vacant O site in amorphous InGaZnO₄, sample #7, 168 atoms | DFT-HSE06 (remark: a learned potential made the glass; not checked against measurements; the RPA puts such levels lower in energy) | transition level below conduction band (+2/0, between each charge's most stable site): -0.25 eV